We ran LAK on r²SCAN geometries on an O atom (neighbours Zn at 1.93 Å (which has 4 O), Zn at 2.04 Å (4 O), Zn at 2.10 Å (3 O), In at 2.14 Å (5 O); 2.95 Å from the defect) at an O vacancy holding two H (charge 0; as two H on metals; the missing O was bonded to 3 Zn; nearest metals Zn at 1.6 Å, Zn at 2.1 Å, Zn at 2.3 Å, Zn at 3.1 Å and In at 3.7 Å) in amorphous InGaZnO4 generated with a cooling rate of 270 K/ps (remark: such values missed their lab check; a learned potential made the glass; the sign means little, as η is near 1) and found that its ¹⁷O quadrupolar coupling constant C_Q is -0.74 MHz and its asymmetry parameter of the nuclear quadrupole interaction is 0.89. We ran r2SCAN meta-GGA on an O atom (bonded to 3 In and 1 Zn; 2.70 Å from the defect) at an O vacancy holding one H (charge -1; as H on metal; the missing O was bonded to 2 In and 2 Zn; nearest metals In at 1.6 Å, In at 1.9 Å, In at 2.5 Å, Zn at 2.5 Å and Zn at 2.8 Å) in a-In–Ga–Zn–O with cation ratio In:Ga:Zn = 5:1:6 (remark: such values missed their lab check; a learned potential made the glass; it may ionize in a larger cell; metals trap two of the electrons, and in HSE06 such forms are almost never as stable as charge +1; includes a lasting rearrangement of the glass) and found that its ¹⁷O quadrupolar coupling constant C_Q is 3.26 MHz and its asymmetry parameter of the nuclear quadrupole interaction is 0.14.